| Formula | Space group | Method | Heat of formation [eV per atom] |
|---|---|---|---|
| PtB | I4_1/amd | RPA@r²SCAN | 0.18 |